trigonal WAl₂Sr₃O₉ (P3̄m1) was studied in r2SCAN, where its single-axis rms displacement u_rms (Sr, 298 K) equals 0.073 Å, its single-axis rms displacement u_rms (Al, 298 K) equals 0.060 Å, its single-axis rms displacement u_rms (W, 298 K) equals 0.049 Å and its single-axis rms displacement u_rms (O, 298 K) equals 0.076 Å.